When one Kr atom in non-crystalline TiSi2O6 (guest stationary in the most stable position of one cell, its centre 3.07 Å from the nearest atom of the empty glass, nearest guest–host pair Kr–O at 3.17 Å) is calculated with r2SCAN+rVV10 (remark: a learned potential made the glass), the krypton partial charge from Bader analysis is 0.01 e, the maximum atomic displacement of the glass is 0.10 Å and the deformation energy of the glass is 0.01 eV.